First-principles data

elementary step *HCOOH → *CHOH + *O on Ru(0001) in the presence of 1.9 adsorbed MeCp per nm², 1.59 nm² cell | optB88-vdW//rev-vdW-DF2 (remark: the same calculation in rev-vdW-DF2 missed its lab check on clean surfaces' barriers; any barrier to entering the layer is left out) | energy of the transition state relative to the gas-phase reactant: -0.11 eV